Simulation summary

La<sub>2</sub>PdGa<sub>3</sub> in Fmmm, orthorhombic by r2SCAN+rVV10 => net spin moment 0.00 μ_B/atom
Al<sub>4</sub>Sb<sub>3</sub>P in I-42m, tetragonal by r2SCAN+rVV10 => net spin moment 0.00 μ_B/atom